DFT results

Mo2Nb2CN3 (Pmm2) by MGGAC → density of states within about 0.2 eV of the Fermi level 0.276 states/eV per atom